DFT results

InGaZnO4 quenched into the amorphous state at 3 K ps⁻¹, O atom (of a hydroxyl; neighbours Zn at 1.99 Å (which has 4 O), Zn at 2.07 Å (4 O), Zn at 2.08 Å (5 O); H at 0.988 Å; 0.99 Å from the defect) at interstitial H (charge -1; as a hydroxyl; nearest metals Zn at 2.3 Å, Zn at 2.6 Å, Zn at 2.6 Å, In at 2.7 Å and Zn at 2.9 Å)
functional: LAK ΔSCF on r²SCAN geometries
remark: a learned potential made the glass; metals trap two of the electrons, and in HSE06 such forms are almost never as stable as charge +1; includes a lasting rearrangement of the glass; without the cell's charged background, about 0.2 eV higher per unit of positive charge
ΔBE(O 1s) relative to the O mean in the defect-free film: 1.84 eV